According to r2SCAN, orthorhombic SrIrAl4 (space group No. 51) has a shortest Ir–Al bond length of 2.38 Å and a shortest Sr–Ir bond length of 3.14 Å.

At the r2SCAN level, hexagonal TmPtAs (space group No. 194) shows a shortest Pt–As bond length of 2.47 Å, a shortest Tm–Pt bond length of 2.97 Å and a shortest Tm–As bond length of 2.99 Å.

According to r2SCAN+rVV10, orthorhombic C4H9Br2NO2 (space group No. 19) has a shortest H–N bond length of 1.04 Å, a shortest C–H bond length of 1.09 Å, a shortest C–O bond length of 1.21 Å, a shortest C–Br bond length of 1.96 Å and a shortest H–Br bond length of 2.20 Å.

According to r2SCAN+rVV10, PuCCl (space group C2/m) has a first-neighbor distance r(C–C) of 1.34 Å, a shortest Pu–C bond length of 2.32 Å and a shortest Pu–Cl bond length of 2.80 Å.

According to r2SCAN, LaScRuO6 (space group P312) has a shortest Ru–O bond length of 1.92 Å, a shortest Sc–O bond length of 2.09 Å and a shortest La–O bond length of 2.44 Å.

At the r2SCAN level, cubic BaCo4Sn12 (space group No. 204) shows a shortest Co–Sn bond length of 2.56 Å and a shortest Ba–Sn bond length of 3.53 Å.

At the r2SCAN level, monoclinic Ba(O2)F (space group No. 8) shows a first-neighbor distance r(O–O) of 1.33 Å and a shortest Ba–F bond length of 2.57 Å.

According to r2SCAN, ZnP4O11 (space group P-1) has a shortest P–O bond length of 1.45 Å and a shortest Zn–O bond length of 1.99 Å.

According to r2SCAN+rVV10, monoclinic PuS3 (space group No. 11) has a first-neighbor distance r(S–S) of 2.05 Å and a shortest Pu–S bond length of 2.75 Å.

At the r2SCAN+U level, trigonal Rb3CeV2O8 (space group No. 164) shows a shortest V–O bond length of 1.65 Å, a shortest Ce–O bond length of 2.37 Å and a shortest Rb–O bond length of 2.71 Å.

According to r2SCAN, hexagonal PaFeCoH6 (space group No. 187) has a shortest Co–H bond length of 1.63 Å, a shortest Fe–H bond length of 1.66 Å and a shortest Pa–H bond length of 2.38 Å.

At the r2SCAN level, Sc3Mg3Pd2Au (space group P-62m) shows a shortest Mg–Au bond length of 2.70 Å, a shortest Mg–Pd bond length of 2.70 Å and a shortest Sc–Pd bond length of 2.93 Å.